FeLiP (space group P4/nmm) by LDA → average DOS within approximately ±0.4 eV of the Fermi level 0.564 states/eV per atom
PtNiGe (space group Pmmn), (010) surface, 11.0 Å film by GGA-PBEsol → average DOS within approximately ±0.2 eV of the Fermi level 0.605 states/eV per atom